Simulation summary

gallium dangling bond back-bonded to three arsenic atoms near the interface of Al2O3 with the (110) surface of In0.5Ga0.5As, 1.2 Å into the In0.5Ga0.5As from interface 1, the upper (110) face of In0.5Ga0.5As against Al2O3, total charge 0, reaction: Ga-H + H2O → Ga-OH + H2 | HISS (remark: one path at one site in one model; the products have a lower arrangement; not checked against measurements) | energy of the final state with respect to the neutral passivated site alone and a free H2O molecule -0.35 eV